According to r2SCAN + transition-state theory with a kT/h prefactor, an O vacancy near the interface of GeO2 on Ge(001) (0.6 Å into the amorphous GeO2 from interface 1, total charge 0, reaction: among the atoms of Ge-Ge + NH3, a step that breaks N-H and forms Ge-H) (remark: one path at one site in one model; a more direct path may be much lower; an end point may not be fully relaxed; the path dips below its start; not checked against measurements) has a log10 kf (kf in s⁻¹, ZPE-corrected) at 125 °C of 10.6 and a log10 kf (kf in s⁻¹, ZPE-corrected) at 400 °C of 11.7.
According to r2SCAN, the Sc_{Mg}-B_{Mg} associate in B1 MgO (charge +1, Cs symmetry, local vibrational mode: the 3rd highest of 3) (remark: its lab check passed, but had no case like this) has a vibrational frequency in the harmonic approximation of 760 cm⁻¹, an ω_harm (defect B: ¹¹B → ¹⁰B) of 781 cm⁻¹ and a harmonic frequency ω with an O atom 1.55 Å away from the defect's B labeled as ¹⁸O instead of ¹⁶O of 756 cm⁻¹.
According to LAK on r2SCAN geometries, an O atom (bonded to 2 In and 1 Ga; 3.32 Å from the defect) at an O vacancy (charge 0; the missing O was bonded to 4 In; nearest metals In at 1.6 Å, In at 1.9 Å, In at 2.0 Å, In at 2.7 Å and In at 3.6 Å) in amorphous In-Ga-Zn oxide (In:Ga:Zn = 4:1:1) (remark: such values missed their lab check; a learned potential made the glass) has a ¹⁷O C_Q of 4.75 MHz.
At the ωB97M-V/SMD//B3LYP-D4 level, the second transition state in the aqueous oxidation of the Si-Si bond of Si(OH)3-SiH2PH2 (a cluster model of phosphorus-doped silicon) by HO2⁻ (3 further explicit waters, etchant at 1 mol/L, multistep oxidation; at this point: Si-O forms, Si-Si breaks, O-O breaks and H transfer) shows a Si-Si Wiberg bond order (bond to the leaving group) of 0.60, an IAO-derived charge of the silicon center of 1.62 e and a leaving Si atom charge (IAO) of 0.30 e.
At the rev-vdW-DF2 level, the surface reaction CH3CH* + O* ⟶ CH3C* + OH* on the Rh(100) slab shows a C–H distance in the transition state, breaking bond of 1.30 angstrom, a H···O distance in the TS geometry (bond making) of 1.33 angstrom, a rigid-slab imaginary frequency at the first-order saddle point, given as a positive number of 1296 cm⁻¹, a Bader charge on the adsorbate in the transition state (net) of -0.71 e and a ZPE difference between transition state and initial state of -0.06 eV.
According to PBEsol ΔSCF on r2SCAN geometries, the N_{i}-B_{Ga} associate in wurtzite GaN (charge +3, atom: B with 3 N at 1.45 to 1.47 Å, part of the defect) (remark: such values missed their lab check, which had only other elements) has a B 1s core-level binding energy shift relative to substitutional B on the Ga site in charge state 0 of 0.73 eV.
At the rev-vdW-DF2 level, Si3H8* + I* → SiH3SiH2SiH2* + HI* at the Si-terminated (10-12) facet of TaSi2 with 6.5 I per nm² already preadsorbed (surface cell area 1.53 nm²) (remark: this method missed its lab check on clean surfaces' barriers; the surface itself rearranges; an adsorbed state may be short-lived; it may split as it lands; the barrier may be too high, as the path starts above the reactants' lowest state; the layer rearranges into a higher form than its reference, and a lower one may exist; the search may have missed a lower arrangement of the layer; a lower path, on which other bonds change too, may exist) shows an activation barrier from reactants adsorbed at infinite separation of 2.25 eV.
At the r2SCAN-D4//ωB97X-D3(BJ) level, the pre-reactive complex for the oxidative addition reaction W(CO)5 + HF → WHF(CO)5 in the gas phase (calculated as a singlet) (remark: not checked against measurements) shows a relative enthalpy ΔH at 298 K (isolated reactants taken as zero) of -49.4 kJ/mol.
At the CCSD(T)//ωB97X-D3(BJ) level, the metathesis reaction Al(CH3)2Cl + SiH(CH3)3 → AlH(CH3)2 + SiCl(CH3)3 in the gas phase (remark: not checked against measurements) shows a ΔH‡(298 K) relative to separated reactants on the singlet surface of 69.7 kJ/mol.
According to rev-vdW-DF2//r2SCAN+rVV10, the reaction O(surface) + 1/2 S2(g) → S(surface) + 1/2 O2(g) on initially bare rutile TiO2(110), after replacing 7.8 O per nm² by S (1.15 nm² surface cell) (remark: not checked against measurements; sensitive to the slab's thickness) has a coverage-averaged reaction energy, 0 → this coverage of 2.27 eV.
At the LAK on r2SCAN geometries level, an In atom (neighbours O at 2.08, 2.09, 2.12, 2.20 and 2.33 Å; nearest metal Zn at 2.94 Å; 7.58 Å from the defect) at an O vacancy holding one H (charge 0; as H on metal; the missing O was bonded to 2 In and 2 Zn; nearest metals Zn at 1.7 Å, Zn at 1.8 Å, Ga at 2.7 Å, In at 2.7 Å and Ga at 3.3 Å) in non-crystalline InGaZnO4 formed by cooling at 270 kelvin per picosecond (remark: a learned potential made the glass; it may ionize in a larger cell; this form is never the stable one in HSE06) shows an integrated s spin density within the atom's PAW sphere of 0.003 electrons, an on-site p spin magnetisation within the PAW radius of 0.001 electrons and a d spin density integrated over the atom's PAW sphere of 0.000 electrons.
According to rev-vdW-DF2, Al(C2H5)3 adsorbed on Al-terminated Al3Ta(110) precovered with 15.1 F per nm² (surface cell area 1.4 nm²) (remark: this method missed its lab check on clean surfaces; the surface itself rearranges; an adsorbed state may be short-lived; it may split as it lands; the layer has a lower arrangement that the search missed; the search may have missed a lower arrangement of the layer; may include a further rebuilding of the surface; it binds differently on the clean surface) has a change in adsorption energy relative to the clean surface (positive = weaker binding) of 0.41 eV.
At the r2SCAN level, F migration by the interstitial mechanism in CoSi2 [Fm-3m] (remark: not checked against measurements; reaching this path from the most stable site may cost more) shows a 3D migration energy barrier Em without zero-point correction of 1.63 eV and an Em (3D diffusion, with ZPE) of 1.63 eV.
According to binary-encounter-Bethe (BEB) theory on G0W0 levels//ωB97X-D3(BJ), gaseous TaF4(OtBu) (name: (tert-butoxo)tetrafluorotantalum) (remark: not checked against measurements) has a Maxwellian-averaged ionization rate coefficient at an electron temperature of 2 eV of 1.2e-16 m³/s, a Maxwellian-averaged ionization rate coefficient at an electron temperature of 3 eV of 1.6e-15 m³/s, a Maxwellian-averaged ionization rate coefficient at an electron temperature of 5 eV of 1.5e-14 m³/s and a Maxwellian-averaged ionization rate coefficient at an electron temperature of 10 eV of 1.1e-13 m³/s.
At the r2SCAN level, Mn_Ti at the unstable stacking fault along the 1/3[-12-10] slip path on (10-10) in Ti [P63/mmc] (remark: not checked against measurements; this method probably overstates the magnetism) shows a segregation energy at the site closest to the fault plane (negative = bound) of -0.077 eV and a minimum segregation energy among sites near the fault, negative if attractive of -0.085 eV.
At the r2SCAN with half a core hole level, an O atom (neighbours Ga at 1.87 Å (which has 5 O), Zn at 1.97 Å (4 O), In at 2.11 Å (6 O); 3.07 Å from the defect) at an O vacancy (charge 0; the missing O was bonded to 1 In, 1 Ga and 1 Zn; nearest metals In at 1.4 Å, Zn at 1.9 Å, Zn at 2.7 Å, Ga at 3.1 Å and In at 3.4 Å) in a-InGaZnO (In:Ga:Zn = 4:2:3) (remark: such values missed their lab check; a learned potential made the glass) shows an oxygen K-edge absorption threshold shift ΔE relative to the same atom in the absence of the defect of -0.11 eV and an O K-edge absorption centroid shift relative to the same atom without the defect of 0.12 eV.